DFT results

[transition-state theory on r2SCAN+rVV10] amorphous SiO2 surface with an OH density of 4.1 nm⁻², reaction O-[C8H11O2Si]* + MoCl5 → O-MoCl4* + [C8H11O2Si]Cl at a full inhibitor layer of trimethoxy(phenyl)silane (bound by SiPh(OMe)3 + H* → SiC8H11O2* + CH4O; 2.1 per nm²), 1.45 nm² surface unit cell, gas-phase pressure of 10 Pa (remark: not checked against measurements; an unconfirmed saddle; one patch of a glass that a learned potential made; the slab has a lower form; with estimated vibrations): log10 of the net rate per site in s⁻¹, ignoring competing reactions (250 °C) = -15.3, log10 of the net rate per site in s⁻¹, ignoring competing reactions (400 °C) = -12.1, log10 of the net rate per site in s⁻¹, ignoring competing reactions (550 °C) = -10.1